MnK2Cl5 (#123), element: Cl
functional: r2SCAN+U
Vzz(Cl): 14.30 10²¹ V/m²
field-gradient asymmetry (Vxx − Vyy)/Vzz at the Cl nucleus: 0.23
magnitude of the quadrupole coupling constant (QCC) of ³⁵Cl: 28.24 MHz
NQR frequency ν(³⁵Cl): 14.24 MHz